[r2SCAN + spin-orbit coupling] monoclinic CaAlSiN₃ (P2₁): energy separation of the spin-split valence bands = 0.00 meV, conduction-band spin splitting = 0.00 meV
[r2SCAN + spin-orbit coupling] tetragonal Rb₄Hg₃F₁₀ (I4/mmm): energy separation of the spin-split valence bands = 0.00 meV, valence-band spin-splitting coefficient α = 0.00 eV Å, conduction-band spin splitting = 0.00 meV, k-linear conduction-band spin-splitting coefficient = 0.00 eV Å